Simulation summary

Compound, Symmetry, Theory, Formation energy [eV atom⁻¹]
HfRuIrAl, F-43m, r2SCAN, -1.0
Br₈Cd₃Mn, "R-3m, no. 166", r2SCAN+U+rVV10, -1.1
YRuIn2, Cmcm, r2SCAN, -0.4
C₁₅Nd₁₂Re₅, "P-62m, no. 189", r2SCAN, -0.4
AgBr₆RbY, "C2, no. 5", r2SCAN+rVV10, -1.5
HfInIrNi, "F-43m, no. 216", r2SCAN, -0.6
As₂GePSc₄, "P2/m, no. 10", r2SCAN, -1.4
RhTa₂Ti, "P4mm, no. 99", r2SCAN, -0.4